DFT results

## amorphous phase of In-Ga-Zn-O with 2:1:3 cation stoichiometry, Ga atom (bonded to 4 O; 2.76 Å from the defect) at interstitial H (charge -1; as a hydroxyl; nearest metals Ga at 2.4 Å, Zn at 2.5 Å, Zn at 2.5 Å, In at 2.5 Å and Zn at 2.6 Å)
HSE06 on r2SCAN geometries results
remark: such values missed their lab check; a learned potential made the glass; it may ionize in a larger cell; metals trap two of the electrons, and in HSE06 such forms are almost never as stable as charge +1; includes a lasting rearrangement of the glass
quadrupole coupling C_Q of ⁷¹Ga: 18.3 MHz